Calculated properties

With PET-OMat-S (machine-learned potential), we obtain for the orthorhombic ordered Sn0.25Ge0.75(110) surface (Pmm2) (10.6 Å film with H-terminated surfaces) a surface energy relative to the bulk and H2 molecules of 0.384 J/m².

Calculations on the monoclinic ordered Sn0.5Ge0.5(001) surface (P2_1) (15.1 Å film with H-terminated surfaces) with LDA (remark: doubtful: it includes the strain energy of another functional's geometry) yield a surface energy relative to the bulk and H2 molecules of 0.446 J/m².

Calculations on the monoclinic Ge5Si(100) surface (C2/m) (11.9 Å film with H-terminated surfaces) with PET-OMAD-S (machine-learned potential) yield a surface energy relative to the bulk and H2 molecules of 0.280 J/m².

With LDA, we obtain for the (010) facet of monoclinic silicon (Si) (P2_1/m) (3.8 Å film with H-terminated surfaces) (remark: doubtful: it includes the strain energy of another functional's geometry) a surface energy relative to the bulk and H2 molecules of 0.060 J/m².

Calculations on the (311) surface of α-Sn (Fd-3m) (5.9 Å film, hydrogen-capped) with r²SCAN yield a surface energy relative to the bulk and H2 molecules of 0.586 J/m².

With vdW-DF2, we obtain for the monoclinic Si3Ge2Sn(010) surface (Cm) (4.0 Å film with H-terminated surfaces) (remark: doubtful: it includes the strain energy of another functional's geometry) a surface energy relative to the bulk and H2 molecules of 0.236 J/m².

With LAK, we obtain for the monoclinic ordered Ge0.75Si0.25(110) surface (P2_1/m) (10.1 Å film with H-terminated surfaces) (remark: doubtful: it includes the strain energy of another functional's geometry) a surface energy relative to the bulk and H2 molecules of 0.281 J/m².

Calculations on the monoclinic SnSi2Ge3(110) surface (C2/m) (7.9 Å film with H-terminated surfaces) with LDA (remark: doubtful: it includes the strain energy of another functional's geometry) yield a surface energy relative to the bulk and H2 molecules of 0.087 J/m².

With PET-OMAD-S (machine-learned potential), we obtain for the (100) surface of SnGe4C (I-4m2) (7.6 Å film, hydrogen-capped) a surface energy relative to the bulk and H2 molecules of -0.153 J/m².

Calculations on the orthorhombic SnGe2(110) surface (Imma) (6.0 Å film with H-terminated surfaces) with r2SCAN+rVV10 (remark: doubtful: it includes the strain energy of another functional's geometry) yield a surface energy relative to the bulk and H2 molecules of 0.475 J/m².

With vdW-DF, we obtain for the monoclinic ordered Ge0.8Si0.2(100) surface (C2/m) (5.7 Å film with H-terminated surfaces) (remark: doubtful: it includes the strain energy of another functional's geometry) a surface energy relative to the bulk and H2 molecules of 0.439 J/m².

Calculations on the tetragonal ordered Ge0.2Si0.8(001) surface (I4_1/amd) (13.7 Å film with H-terminated surfaces) with PET-OMAD-S (machine-learned potential) yield a surface energy relative to the bulk and H2 molecules of 0.388 J/m².